Simulation summary

With GGA-PBEsol, we obtain for Ru2LaSb2(101) surface (space group I4/mmm, no. 139) (12.3 Å thick film) an average DOS within approximately ±0.2 eV of the Fermi level of 0.765 states/eV per atom.
Calculations on Ga2ZnV(100) surface (space group I-4m2, no. 119) (3.6 Å thick film) with GGA-PBEsol (remark: doubtful: the cells may be in different spin or electronic states, so their differences needn't come from the stated change) yield an average DOS within approximately ±0.2 eV of the Fermi level of 1.234 states/eV per atom.
With HSE, we obtain for Sn2Ni4Sr(101) surface (space group I4/mcm, no. 140) (5.5 Å thick film) an average DOS within approximately ±0.2 eV of the Fermi level of 0.414 states/eV per atom.
With HSE12, we obtain for GaNiV4(010) surface (space group Cmmm, no. 65) (6.2 Å thick film) an average DOS within approximately ±0.2 eV of the Fermi level of 0.590 states/eV per atom.
With GGA-PBEsol, we obtain for W4Ti(110) surface (space group I4/m, no. 87) (14.9 Å thick film) an average DOS within approximately ±0.2 eV of the Fermi level of 0.750 states/eV per atom.
With r2SCAN+rVV10, we obtain for AlZnCa6 (space group I4/mmm, no. 139) an average DOS within approximately ±0.2 eV of the Fermi level of 0.741 states/eV per atom.
With GGA-PBEsol, we obtain for Fe4NbB2(100) surface (space group Cmmm, no. 65) (8.4 Å thick film) an average DOS within approximately ±0.2 eV of the Fermi level of 0.901 states/eV per atom, a spin polarization ratio near the Fermi energy of 2.65 % and a highest spin magnetic moment among all atomic sites of 2.256 μB.
With r²SCAN, we obtain for Au2Cu3Al2 (space group C2/m) an average DOS within approximately ±0.2 eV of the Fermi level of 0.258 states/eV per atom.
Calculations on NbAu4Ag (space group P4/mmm) with r2SCAN-L yield an average DOS within approximately ±0.2 eV of the Fermi level of 0.500 states/eV per atom.
Calculations on a (0001) thin film of Pd3Pt3Mo (about 9 Å thick, orientation given in the ordered crystal's axes, with gold in place of the outermost palladium) with BEEF-vdW yield an average DOS within approximately ±0.2 eV of the Fermi level of 0.847 states/eV per atom.
Calculations on the (101) surface of Nb5AlSn2 (space group I4/mcm) (9.2 Å film) with r²SCAN yield an average DOS within approximately ±0.2 eV of the Fermi level of 0.650 states/eV per atom.
With DFT-LDA, we obtain for Sn4Rh(110) surface (space group Ccce, no. 68) (11.1 Å thick film) an average DOS within approximately ±0.2 eV of the Fermi level of 0.438 states/eV per atom.
Calculations on Co2HfSc(110) surface (space group P4/mmm, no. 123) (8.8 Å thick film) with GGA-PBEsol yield an average DOS within approximately ±0.2 eV of the Fermi level of 0.664 states/eV per atom, a spin polarization ratio near the Fermi energy of -0.84 % and a highest spin magnetic moment among all atomic sites of 0.123 μB.
Calculations on the (100) surface of NiSi2P3 (space group Imm2) (5.2 Å film) with GGA-PBEsol yield an average DOS within approximately ±0.2 eV of the Fermi level of 0.537 states/eV per atom.
With r²SCAN, we obtain for AgSr4(110) surface (space group Fdd2, no. 43) (10.4 Å thick film) an average DOS within approximately ±0.2 eV of the Fermi level of 0.955 states/eV per atom.
Calculations on InPtRh2(100) surface (space group I4/mmm, no. 139) (8.0 Å thick film) with r2SCAN+SOC yield an average DOS within approximately ±0.2 eV of the Fermi level of 1.190 states/eV per atom.